compound; system; theory; remark; smallest-magnitude principal value of the ²⁷Al hyperfine tensor [MHz]; intermediate-magnitude principal value of the ²⁷Al hyperfine tensor [MHz]; aluminum-27 A-tensor principal value with the largest magnitude [MHz]
wurtzite AlN; nearest-neighbor Zn_Al–V_N pair, charge +1, spin 1/2, about Cs symmetry, nucleus: Al with 4 N at 1.88 to 1.91 Å, 2.99 Å from the atom with the most spin, mean of 2 alike; hybrid DFT (HSE06); the isotropic part lacks core polarization; 5.41; 5.48; 6.87